DFT results

We ran rev-vdW-DF2 on Ag3Pd (space group Pm-3m) (on the lattice of Ag3Cu) (remark: without LO-TO splitting) and found that its top zone-centre optical mode is 203 cm⁻¹.

We ran r2SCAN+SOC on trigonal C5HfMo2Si2 (space group P3m1, #156) and found that its average volume per atom is 12.3 Å³ per atom.

We ran PBEsol on tetragonal OSb2Sr4 (space group I4mm, #107) and found that its average volume per atom is 29.7 Å³ per atom.

When CsIF6 (space group R-3m) is calculated with SevenNet-0 (machine-learned potential), the formation energy is -1.91 eV atom⁻¹.

When monoclinic CdCu2SSe3Sn (space group Cm, #8) is calculated with PET-OMAD-S (machine-learned potential), the bulk modulus B_0 is 62 GPa.

We ran r²SCAN on tetragonal CoHf2 (space group I4/mcm, #140) and found that its near-Fermi-level density of states (DOS, window half-width ≈ 0.4 eV) is 0.918 states/eV per atom and its highest Gamma-point phonon wavenumber of the calculated cell is 243.2 cm⁻¹.

We ran PBEsol on monoclinic CO8Si3 (space group C2, #5) and found that its conduction-band effective mass is 0.52 m_0.

We ran rMS-RPBEl on rhombohedral BaBiO3 (under uniaxial strain of +0.8% in the [0001] direction) and found that its calculated electronic band gap is 0.00 eV.